DFT results

formula & symmetry & case & method & result \\
\hline
titanium aluminum silicide TiAlSi & Cmcm, orthorhombic & spin-orbit: if heavy & phonons alone in r2SCAN, at 300 K & r2SCAN electron-phonon resistivity at 300 K, SOC-corrected where applicable 14.38 micro-ohm cm; r2SCAN electron mean free path at 300 K, including any spin-orbit correction 11.7 nm \\
LaYIn2Bi4 & Pm & spin-orbit: if heavy & the Boltzmann equation for a metal (on r2SCAN's electron-phonon coupling, with PBEsol's spin-orbit correction) & r2SCAN electron-phonon resistivity at 300 K, SOC-corrected where applicable 44.13 micro-ohm cm; phonon contribution to the resistivity at T = 300 K along the best-conducting axis 30.33 micro-ohm cm; ratio of the largest to the smallest principal resistivity 9.18; r2SCAN electron mean free path at 300 K, including any spin-orbit correction 7.8 nm; electron transport relaxation time τtr at 300 K (Drude model, r2SCAN, incl. any SOC correction) 10.3 fs; ρ(300 K) for 8 nm × 8 nm wire (r2SCAN, SOC-corrected where applicable) 61.5 micro-ohm cm \\
strontium yttrium nitride Sr2Y2N3 & R-3m, rhombohedral & spin-orbit: if heavy & phonons alone in r2SCAN, at 300 K & r2SCAN electron-phonon resistivity at 300 K, SOC-corrected where applicable 6.49 micro-ohm cm; r2SCAN electron mean free path at 300 K, including any spin-orbit correction 99.6 nm \\
B2 RhY & Pm-3m, cubic & spin-orbit: if heavy & phonons alone in r2SCAN, at 300 K & r2SCAN electron-phonon resistivity at 300 K, SOC-corrected where applicable 5.93 micro-ohm cm; r2SCAN electron mean free path at 300 K, including any spin-orbit correction 27.1 nm \\
Cs2Cl & I4/mmm & spin-orbit: if heavy & phonons alone in r2SCAN, at 300 K & r2SCAN electron-phonon resistivity at 300 K, SOC-corrected where applicable 11.74 micro-ohm cm; r2SCAN electron mean free path at 300 K, including any spin-orbit correction 49.9 nm \\
Mo7N6 & R-3m & spin-orbit: if heavy & phonons alone in r2SCAN, at 300 K & r2SCAN electron-phonon resistivity at 300 K, SOC-corrected where applicable 36.77 micro-ohm cm; r2SCAN electron mean free path at 300 K, including any spin-orbit correction 2.7 nm \\
Li5Al4 intermetallic & P-3m1, trigonal & spin-orbit: if heavy & phonons alone in r2SCAN, at 300 K & r2SCAN electron-phonon resistivity at 300 K, SOC-corrected where applicable 9.98 micro-ohm cm; r2SCAN electron mean free path at 300 K, including any spin-orbit correction 23.7 nm \\
titanium tungsten carbide TiWC2 & P63/mmc, hexagonal & spin-orbit: if heavy & the Boltzmann equation for a metal (on r2SCAN's electron-phonon coupling, with PBEsol's spin-orbit correction) & r2SCAN electron-phonon resistivity at 300 K, SOC-corrected where applicable 29.46 micro-ohm cm; electrical resistivity due to phonon scattering at 300 K in the direction of highest conductivity (r²SCAN plus any spin-orbit coupling correction) 24.69 micro-ohm cm; r2SCAN electrical resistivity anisotropy ratio (max/min, including any SOC correction) 1.95; r2SCAN electron mean free path at 300 K, including any spin-orbit correction 20.1 nm; electron transport relaxation time τtr at 300 K (Drude model, r2SCAN, incl. any SOC correction) 43.7 fs; ρ(300 K) for 8 nm × 8 nm wire (r2SCAN, SOC-corrected where applicable) 66.2 micro-ohm cm \\
Ca7YPd8 intermetallic & Pm-3m, cubic & spin-orbit: if heavy & phonons alone in r2SCAN, at 300 K & r2SCAN electron-phonon resistivity at 300 K, SOC-corrected where applicable 8.22 micro-ohm cm; r2SCAN electron mean free path at 300 K, including any spin-orbit correction 28.5 nm \\
ZnLa2GeC6 & P-6m2, hexagonal & spin-orbit: if heavy & phonons alone in r2SCAN, at 300 K & r2SCAN electron-phonon resistivity at 300 K, SOC-corrected where applicable 23.69 micro-ohm cm; r2SCAN electron mean free path at 300 K, including any spin-orbit correction 11.9 nm \\
ScHf7Os8 intermetallic & Pm-3m, cubic & spin-orbit: if heavy & the Boltzmann equation for a metal (on r2SCAN's electron-phonon coupling, with PBEsol's spin-orbit correction) & r2SCAN electron-phonon resistivity at 300 K, SOC-corrected where applicable 3.39 micro-ohm cm; electrical resistivity due to phonon scattering at 300 K in the direction of highest conductivity (r²SCAN plus any spin-orbit coupling correction) 3.39 micro-ohm cm; r2SCAN electrical resistivity anisotropy ratio (max/min, including any SOC correction) 1.00; r2SCAN electron mean free path at 300 K, including any spin-orbit correction 78.6 nm; Drude relaxation time at 300 K 81.9 fs; ρ(300 K) for 8 nm × 8 nm wire (r2SCAN, SOC-corrected where applicable) 31.0 micro-ohm cm \\
Nb2CH & P-3m1 & spin-orbit: if heavy & phonons alone in r2SCAN, at 300 K & r2SCAN electron-phonon resistivity at 300 K, SOC-corrected where applicable 12.69 micro-ohm cm; r2SCAN electron mean free path at 300 K, including any spin-orbit correction 9.3 nm \\